DFT results

scalar-relativistic r2SCAN run on an isolated pair of neutral H and Se atoms, lowest electronic state found, the interaction energy over the bare nuclei's repulsion (remark: not checked against measurements) finished: Coulomb screening function at an internuclear distance of 1.2 Å = -0.00538
scalar-relativistic r2SCAN run on isolated neutral Nb–Pd atom pair, lowest state found, V(r)/(Z_1Z_2e²/4πε_0r) (remark: not checked against measurements) finished: Coulomb screening function at an internuclear distance of 2.2 Å = -0.000213
scalar-relativistic r2SCAN run on isolated neutral Be–Ni atom pair, lowest state found, V(r)/(Z_1Z_2e²/4πε_0r) (remark: not checked against measurements) finished: Coulomb screening function at an internuclear distance of 0.1 Å = 0.498, Coulomb screening function at an internuclear distance of 0.125 Å = 0.434, Coulomb screening function at an internuclear distance of 0.15 Å = 0.381, Coulomb screening function at an internuclear distance of 0.2 Å = 0.291, Coulomb screening function at an internuclear distance of 0.25 Å = 0.223, Coulomb screening function at an internuclear distance of 0.3 Å = 0.174
scalar-relativistic r2SCAN run on isolated neutral H–Cd atom pair, lowest state found, V(r)/(Z_1Z_2e²/4πε_0r) (remark: not checked against measurements) finished: Coulomb screening function at an internuclear distance of 0.6 Å = 0.0535, Coulomb screening function at an internuclear distance of 0.7 Å = 0.0365, Coulomb screening function at an internuclear distance of 0.8 Å = 0.0252, Coulomb screening function at an internuclear distance of 0.9 Å = 0.0172, Coulomb screening function at an internuclear distance of 1 Å = 0.0114, Coulomb screening function at an internuclear distance of 1.1 Å = 0.00701
scalar-relativistic r2SCAN run on isolated neutral K–Rb atom pair, lowest state found, V(r)/(Z_1Z_2e²/4πε_0r) (remark: not checked against measurements) finished: Coulomb screening function at an internuclear distance of 1.2 Å = 0.00844, Coulomb screening function at an internuclear distance of 1.3 Å = 0.00660, Coulomb screening function at an internuclear distance of 1.4 Å = 0.00514, Coulomb screening function at an internuclear distance of 1.5 Å = 0.00401, Coulomb screening function at an internuclear distance of 1.6 Å = 0.00312, Coulomb screening function at an internuclear distance of 1.8 Å = 0.00187
scalar-relativistic r2SCAN run on isolated neutral Li–W atom pair, lowest state found, V(r)/(Z_1Z_2e²/4πε_0r) (remark: not checked against measurements) finished: Coulomb screening function at an internuclear distance of 0.125 Å = 0.364, Coulomb screening function at an internuclear distance of 0.15 Å = 0.311, Coulomb screening function at an internuclear distance of 0.2 Å = 0.229, Coulomb screening function at an internuclear distance of 0.25 Å = 0.174, Coulomb screening function at an internuclear distance of 0.3 Å = 0.136, Coulomb screening function at an internuclear distance of 0.35 Å = 0.108
scalar-relativistic r2SCAN run on isolated neutral N–Ba atom pair, lowest state found, V(r)/(Z_1Z_2e²/4πε_0r) (remark: not checked against measurements) finished: Coulomb screening function at an internuclear distance of 0.5 Å = 0.0694, Coulomb screening function at an internuclear distance of 0.6 Å = 0.0475, Coulomb screening function at an internuclear distance of 0.7 Å = 0.0337, Coulomb screening function at an internuclear distance of 0.8 Å = 0.0242, Coulomb screening function at an internuclear distance of 0.9 Å = 0.0170, Coulomb screening function at an internuclear distance of 1 Å = 0.0114
scalar-relativistic r2SCAN run on isolated neutral Ne–Si atom pair, lowest state found, V(r)/(Z_1Z_2e²/4πε_0r) (remark: not checked against measurements) finished: Coulomb screening function at an internuclear distance of 1.4 Å = 0.00344, Coulomb screening function at an internuclear distance of 1.5 Å = 0.00249, Coulomb screening function at an internuclear distance of 1.6 Å = 0.00183, Coulomb screening function at an internuclear distance of 1.8 Å = 0.00101, Coulomb screening function at an internuclear distance of 2 Å = 0.000545, Coulomb screening function at an internuclear distance of 2.2 Å = 0.000276
scalar-relativistic r2SCAN run on isolated neutral P–Cd atom pair, lowest state found, V(r)/(Z_1Z_2e²/4πε_0r) (remark: not checked against measurements) finished: Coulomb screening function at an internuclear distance of 0.25 Å = 0.187, Coulomb screening function at an internuclear distance of 0.3 Å = 0.149, Coulomb screening function at an internuclear distance of 0.35 Å = 0.121, Coulomb screening function at an internuclear distance of 0.4 Å = 0.0970, Coulomb screening function at an internuclear distance of 0.45 Å = 0.0784, Coulomb screening function at an internuclear distance of 0.5 Å = 0.0642
scalar-relativistic r2SCAN run on isolated neutral Ag–Ir atom pair, lowest state found, V(r)/(Z_1Z_2e²/4πε_0r) (remark: not checked against measurements; lacks spin-orbit coupling, which matters here) finished: Coulomb screening function at an internuclear distance of 1.8 Å = 0.000207, Coulomb screening function at an internuclear distance of 2 Å = 3e-05, Coulomb screening function at an internuclear distance of 2.2 Å = -5.49e-05, Coulomb screening function at an internuclear distance of 2.4 Å = -9.04e-05
scalar-relativistic r2SCAN run on isolated neutral S–Lu atom pair, lowest state found, V(r)/(Z_1Z_2e²/4πε_0r) (remark: not checked against measurements) finished: Coulomb screening function at an internuclear distance of 2 Å = -0.000572
scalar-relativistic r2SCAN run on isolated neutral Pt–Bi atom pair, lowest state found, V(r)/(Z_1Z_2e²/4πε_0r) (remark: not checked against measurements; lacks spin-orbit coupling, which matters here) finished: Coulomb screening function at an internuclear distance of 2 Å = 6.86e-06, Coulomb screening function at an internuclear distance of 2.2 Å = -5.72e-05, Coulomb screening function at an internuclear distance of 2.4 Å = -7.83e-05
scalar-relativistic r2SCAN run on an isolated pair of neutral Sr and Nb atoms, lowest electronic state found, the interaction energy over the bare nuclei's repulsion (remark: not checked against measurements) finished: Coulomb screening function at an internuclear distance of 1.3 Å = 0.00328, Coulomb screening function at an internuclear distance of 1.4 Å = 0.00234, Coulomb screening function at an internuclear distance of 1.5 Å = 0.00165, Coulomb screening function at an internuclear distance of 1.6 Å = 0.00114, Coulomb screening function at an internuclear distance of 1.8 Å = 0.000528, Coulomb screening function at an internuclear distance of 2 Å = 0.000214
scalar-relativistic r2SCAN run on an isolated pair of neutral Ga and I atoms, lowest electronic state found, the interaction energy over the bare nuclei's repulsion (remark: not checked against measurements) finished: Coulomb screening function at an internuclear distance of 2.2 Å = -0.000272
scalar-relativistic r2SCAN run on isolated neutral Si–Hg atom pair, lowest state found, V(r)/(Z_1Z_2e²/4πε_0r) (remark: not checked against measurements) finished: Coulomb screening function at an internuclear distance of 0.6 Å = 0.0337, Coulomb screening function at an internuclear distance of 0.7 Å = 0.0236, Coulomb screening function at an internuclear distance of 0.8 Å = 0.0169, Coulomb screening function at an internuclear distance of 0.9 Å = 0.0119, Coulomb screening function at an internuclear distance of 1 Å = 0.00828, Coulomb screening function at an internuclear distance of 1.1 Å = 0.00577
scalar-relativistic r2SCAN run on an isolated pair of neutral N and Cu atoms, lowest electronic state found, the interaction energy over the bare nuclei's repulsion (remark: not checked against measurements) finished: Coulomb screening function at an internuclear distance of 0.4 Å = 0.111, Coulomb screening function at an internuclear distance of 0.45 Å = 0.0877, Coulomb screening function at an internuclear distance of 0.5 Å = 0.0686, Coulomb screening function at an internuclear distance of 0.6 Å = 0.0428, Coulomb screening function at an internuclear distance of 0.7 Å = 0.0277, Coulomb screening function at an internuclear distance of 0.8 Å = 0.0184
scalar-relativistic r2SCAN run on isolated neutral Nb–La atom pair, lowest state found, V(r)/(Z_1Z_2e²/4πε_0r) (remark: not checked against measurements; r2SCAN's free La atom has a configuration that isn't the lowest in CCSD(T)) finished: Coulomb screening function at an internuclear distance of 1.8 Å = 0.000161, Coulomb screening function at an internuclear distance of 2 Å = -8.99e-05, Coulomb screening function at an internuclear distance of 2.2 Å = -0.000179
scalar-relativistic r2SCAN run on isolated neutral Ti–Mo atom pair, lowest state found, V(r)/(Z_1Z_2e²/4πε_0r) (remark: not checked against measurements; r2SCAN's free Ti atom has a configuration that isn't the lowest in CCSD(T)) finished: Coulomb screening function at an internuclear distance of 1.5 Å = 0.000426, Coulomb screening function at an internuclear distance of 1.6 Å = 6.46e-05, Coulomb screening function at an internuclear distance of 1.8 Å = -0.000212, Coulomb screening function at an internuclear distance of 2 Å = -0.000296
scalar-relativistic r2SCAN run on an isolated pair of neutral P and Hf atoms, lowest electronic state found, the interaction energy over the bare nuclei's repulsion (remark: not checked against measurements) finished: Coulomb screening function at an internuclear distance of 0.6 Å = 0.0319, Coulomb screening function at an internuclear distance of 0.7 Å = 0.0218, Coulomb screening function at an internuclear distance of 0.8 Å = 0.0155
scalar-relativistic r2SCAN run on isolated neutral Ca–Ge atom pair, lowest state found, V(r)/(Z_1Z_2e²/4πε_0r) (remark: not checked against measurements) finished: Coulomb screening function at an internuclear distance of 0.2 Å = 0.254, Coulomb screening function at an internuclear distance of 0.25 Å = 0.194, Coulomb screening function at an internuclear distance of 0.3 Å = 0.150, Coulomb screening function at an internuclear distance of 0.35 Å = 0.120, Coulomb screening function at an internuclear distance of 0.4 Å = 0.0982, Coulomb screening function at an internuclear distance of 0.45 Å = 0.0805
scalar-relativistic r2SCAN run on an isolated pair of neutral O and Ir atoms, lowest electronic state found, the interaction energy over the bare nuclei's repulsion (remark: not checked against measurements; lacks spin-orbit coupling, which matters here) finished: Coulomb screening function at an internuclear distance of 1.4 Å = -0.000310, Coulomb screening function at an internuclear distance of 1.5 Å = -0.000694
scalar-relativistic r2SCAN run on isolated neutral Li–Ru atom pair, lowest state found, V(r)/(Z_1Z_2e²/4πε_0r) (remark: not checked against measurements) finished: Coulomb screening function at an internuclear distance of 1.4 Å = 0.00255, Coulomb screening function at an internuclear distance of 1.5 Å = 0.00164, Coulomb screening function at an internuclear distance of 1.6 Å = 0.000935, Coulomb screening function at an internuclear distance of 1.8 Å = -0.000177, Coulomb screening function at an internuclear distance of 2 Å = -0.00107
scalar-relativistic r2SCAN run on isolated neutral Fe–Sn atom pair, lowest state found, V(r)/(Z_1Z_2e²/4πε_0r) (remark: not checked against measurements) finished: Coulomb screening function at an internuclear distance of 0.7 Å = 0.0231, Coulomb screening function at an internuclear distance of 0.8 Å = 0.0161, Coulomb screening function at an internuclear distance of 0.9 Å = 0.0116, Coulomb screening function at an internuclear distance of 1 Å = 0.00838, Coulomb screening function at an internuclear distance of 1.1 Å = 0.00596, Coulomb screening function at an internuclear distance of 1.2 Å = 0.00418
scalar-relativistic r2SCAN run on isolated neutral P–Pt atom pair, lowest state found, V(r)/(Z_1Z_2e²/4πε_0r) (remark: not checked against measurements) finished: Coulomb screening function at an internuclear distance of 0.6 Å = 0.0326, Coulomb screening function at an internuclear distance of 0.7 Å = 0.0225, Coulomb screening function at an internuclear distance of 0.8 Å = 0.0157, Coulomb screening function at an internuclear distance of 0.9 Å = 0.0108